1. germanium (Ge), monovacancy neighboring an oxygen interstitial defect (V_Ge–O_i), at the measured lattice, charge -1, spin 1/2, about Cs symmetry, nucleus: Ge with 3 Ge at 2.46 to 2.55 Å, 3.19 Å from the atom with the most spin: HSE (remark: probably depends on the cell's size; sensitive to the k-mesh; the isotropic part lacks core polarization) smallest-magnitude principal value of the ⁷³Ge hyperfine tensor -242 MHz, intermediate-magnitude principal value of the ⁷³Ge hyperfine tensor -244 MHz, principal component of A(⁷³Ge) with the largest absolute value -262 MHz
2. zinc-blende SiGe (space group F-43m), interstitial Fe, an ordered alloy, charge +1, spin 3/2, about C3v symmetry, nucleus: Ge with 4 Si at 2.40 to 2.47 Å and 1 Fe at 2.78 Å, 2.78 Å from the atom with the most spin, mean of 3 alike: HSE (remark: the isotropic part lacks core polarization) smallest-magnitude principal value of the ⁷³Ge hyperfine tensor -2.95 MHz, intermediate-magnitude principal value of the ⁷³Ge hyperfine tensor -3.04 MHz, principal component of A(⁷³Ge) with the largest absolute value -4.44 MHz
3. alpha-quartz germania, germanium vacancy (VGe), charge -3, spin 1/2, about C1 symmetry, nucleus: Ge with 4 O at 1.73 to 1.77 Å, 1.77 Å from the atom with the most spin: HSE (remark: this charge is never the stable one; the isotropic part lacks core polarization) smallest-magnitude principal value of the ⁷³Ge hyperfine tensor 26.3 MHz, intermediate-magnitude principal value of the ⁷³Ge hyperfine tensor 27.2 MHz, principal component of A(⁷³Ge) with the largest absolute value 28.3 MHz